DFT results

Q: What does r2SCAN+rVV10 give for CoSbS (cobalt antimony sulfide) in Pbca?
A: The formation energy from the elements is -0.41 eV per atom.

Task: estimate the r2SCAN result for Th2C2Se in C2/c.
Answer: G 55 GPa and E-modulus 141 GPa

Q: What does r2SCAN give for Ti3WC4 in R-3m?
A: The magnetic moment is 0.00 μB/atom.

Q: What does r2SCAN give for the (0001) surface of Ca(SH)2 in P-3m1?
A: The ionization energy is 5.35 eV.